First-principles data

Task: estimate the HSE06-D3(BJ)//r²SCAN+rVV10 result for the reaction SH* → S* + H* (decomposition of an adsorbed fragment; the group's H moves to a surface Si atom that is two bonds from its site) at the two atoms of one dimer (Si-SH and Si-H) on otherwise clean pseudomorphic Si₀.₅Ge₀.₅(001)-2×1 on Si (−2.0% in-plane strain) (2.36 nm² supercell) (remark: r2SCAN+rVV10 missed its lab check on barriers; one random arrangement of the alloy; the reference surface relaxed to a lower form).
Answer: activation barrier 0.81 eV and reverse barrier 0.47 eV

Task: estimate the RPBE//r²SCAN+rVV10 result for the reaction AsH3(g) → AsH2* + H* (dissociative adsorption; AsH2 goes to the Ga atom and H to the As atom) at two bonded surface atoms (bare Ga and bare As) on clean GaAs(111)A-2×2 (1.66 nm² cell) (remark: r2SCAN+rVV10 missed its lab check on barriers).
Answer: activation barrier (from the adsorbed state) 1.12 eV, transition-state energy (relative to the separated reactants) 1.16 eV, reverse barrier 1.13 eV and overall barrier (largest rise from any state to a later one) 1.16 eV

Task: estimate the ωB97M-V//r²SCAN+rVV10 result for the etch step NF3(g) → 2 F (each on 1 Ti) + NF (on 1 O), with the surface's Ti-O and Ti-O parted (NF3 breaking its N-F bond) on clean (001) surface of anatase TiO₂ (1.28 nm² supercell) (remark: not checked against measurements; the surface is metastable, as it has a lower form).
Answer: activation barrier (from the adsorbed state) 0.59 eV, transition-state energy (relative to the separated reactants) 0.24 eV, reverse barrier 5.20 eV and overall barrier (largest rise from any state to a later one) 0.59 eV

Task: estimate the rev-vdW-DF2//r²SCAN+rVV10 result for the ligand transfer Cl* + Al(CH3)3 → CH3* + AlCl(CH3)2, which hands CH3 to the added Co atom (originally bonded to 4 Cl) on CoCl₂(101̄4) + 1 CoCl₂ unit (1.49 nm² supercell) (remark: r2SCAN+rVV10 missed its lab check on barriers; a higher saddle may lie on the way; a lower path may exist; the products lie above the transition state; the saddle covers only part of the step).
Answer: activation barrier (from the adsorbed state) 0.23 eV, transition-state energy (relative to the separated reactants) -0.68 eV and overall barrier (largest rise from any state to a later one, desorption included) 1.19 eV